| formula | symmetry | theory | lattice thermal conductivity along a at 300 K by the Boltzmann equation in r2SCAN [W/(m K)] | lattice thermal conductivity along b at 300 K by the Boltzmann equation in r2SCAN [W/(m K)] | lattice thermal conductivity along c at 300 K by the Boltzmann equation in r2SCAN [W/(m K)] | free path beyond which half of the heat is carried at 300 K by the Boltzmann equation in r2SCAN [nm] | mean lattice thermal conductivity with one isotope of each element at 300 K by the Boltzmann equation in r2SCAN [W/(m K)] | share of the heat-carrying phonons' scattering that is by four-phonon collisions at 300 K by the Boltzmann equation in r2SCAN [%] |
|---|---|---|---|---|---|---|---|---|
| CdBeS2 | I-42d | DFT (r2SCAN) | 9.90 | 9.90 | 7.29 | 209.2 | 9.30 | 9.0 |
| monoclinic GeSi2Se6 | C2/c | r²SCAN+rVV10 | 2.09 | 1.56 | 1.70 | 31.0 | 1.83 | 12.9 |